bcc Mo (100) on cubic SrTe (100) / r2SCAN+rVV10 / shortest interatomic distance across the interface: 2.79 Å / interfacial dipole energy: 1.37 eV
Pbcn Mo2C(101) on I41/amd LuVO4(100) / r2SCAN+rVV10 / shortest interatomic distance across the interface: 2.09 Å / interfacial dipole energy: -0.465 eV
P63/mmc Tl(10-10) on Fm-3m LiF(100) / r2SCAN+rVV10 / shortest interatomic distance across the interface: 3.00 Å / interfacial dipole energy: 0.501 eV
cubic CoSi2 (110) on orthorhombic Li2PdO2 (001) / r2SCAN+rVV10 / shortest interatomic distance across the interface: 2.20 Å / interfacial dipole energy: 1.51 eV